First-principles data

Within r2SCAN+rVV10, the band of the C-C stretch of CH3 bonded to C (mixed with the rock of CH3 bonded to C; the higher in wavenumber of 2 such; 2 modes per cell) at the reacting site after the step O-H* + SiMe3(NEt2) → O-SiMe2(NEt2)* + CH4 on amorphous SiO₂ with a surface OH density of 4.1 nm⁻² (1.5 nm² supercell) (remark: not checked against measurements; one small patch, and a learned potential made the glass; the product may have lower forms) is found to have an IR intensity per cell with the field normal to the surface of 3.7 km/mol.
Within PBEsol, the band of the bend of OH bonded to Ga and In (one mode per cell) at the reacting site before the step O-HfCl3* + H2O → O-HfCl2(OH)* + HCl (earlier: HfCl4 binds at O-H and loses Cl as HCl) on amorphous InGaZnO₄ with a surface OH density of 6.9 nm⁻² (1.2 nm² supercell) (remark: not checked against measurements; one small patch, and a learned potential made the glass; other bonds also changed, which the equation doesn't show; rough, from few k-points) is found to have an IR band intensity per simulation cell (sum over both field directions parallel to the surface) of 150 km/mol.